Within DFT (PBEsol), In3Al3N4P2 (space group Cm) is found to have a density of 4.862 g/cm³, a mean distance to the nearest neighbour of 2.058 Å, a lattice constant a of 13.05 Å, a lattice constant b of 3.439 Å, a lattice constant c of 8.584 Å and a β of the conventional cell of 105.5 °.

NbSSe (space group P-3m1) was studied in PBE+D3(BJ), where its density equals 5.660 g/cm³, its mean distance to the nearest neighbour equals 2.505 Å, its lattice constant a equals 3.367 Å, its lattice constant c equals 12.19 Å and its mean distance from the Nb site to its 6 nearest neighbours equals 2.530 Å.